DFT results

Task: estimate the HSE06 on r²SCAN geometries result for an O atom (of a hydroxyl; neighbours Ga at 2.04 Å (which has 5 O), Zn at 2.16 Å (5 O), In at 2.18 Å (6 O); H at 1.001 Å; 1.0 Å from the defect) at interstitial H (charge +1; as a hydroxyl; nearest metals Zn at 2.3 Å, Ga at 2.4 Å, Zn at 2.4 Å, In at 2.6 Å and Zn at 2.7 Å) in InGaZnO4 quenched into the amorphous state at 3 K ps⁻¹ (remark: such values missed their lab check; a learned potential made the glass).
Answer: NQCC C_Q for ¹⁷O -4.53 MHz and quadrupolar asymmetry parameter ηQ 0.87